Computed values

With r2SCAN meta-GGA, we obtain for tetragonal silicon(IV) sulfide (under biaxial strain of -1.6% in the (001) plane) a (001) out-of-plane strain of 1.715 %.
With r2SCAN meta-GGA, we obtain for TaNbCu3Al3 [P4mm] (-1.5% biaxial strain in the (001) plane) a (001) out-of-plane strain of 1.685 %.
Calculations on Ag2Au [I4/mmm] (under biaxial strain of +3% in the (001) plane) with r2SCAN meta-GGA yield a (001) out-of-plane strain of -4.794 %.
With r2SCAN meta-GGA, we obtain for MgCd2HgS4 [I-42m] (-1% biaxial strain in the (001) plane) a (001) out-of-plane strain of 1.442 %.
Calculations on rutile hafnium(IV) oxide [P4_2/mnm] (under biaxial strain of -2% in the (001) plane) with r2SCAN meta-GGA yield a (001) out-of-plane strain of 1.353 %.
Calculations on BaC2Fe2 [I4/mmm] (under biaxial strain of -3% in the (001) plane) with r2SCAN meta-GGA yield a (001) out-of-plane strain of 2.212 %.
With r2SCAN meta-GGA, we obtain for CSi7 [P-4m2] (under biaxial strain of +0.5% in the (001) plane) a (001) out-of-plane strain of -0.354 %.
Calculations on barium metaantimonate (BaSb2O6) [P4/mmm] (under biaxial strain of -1% in the (001) plane) with r2SCAN meta-GGA yield a (001) out-of-plane strain of 0.698 %.